Within HSE06, Si substituting for Ga (site 1 of 4) in Ga4P3As (Pm) (1 in 16) is found to have a calculated widest band gap in the vicinity of the Fermi level of 0.891 eV and a calculated electronic gap between occupied and empty levels of 0.000 eV. In the lab, GaP0.75As0.25 (alloy, F-43m) shows a band gap of 2.12 eV (300 K, indirect, single-crystal epitaxial film, optical measurement).
The (110) surface of Ru2CoNi2Al5 (P4mm) (6.2 Å film) was studied in LDA (remark: doubtful: it includes the strain energy of another functional's geometry), where its surface energy equals 2.5 J m⁻².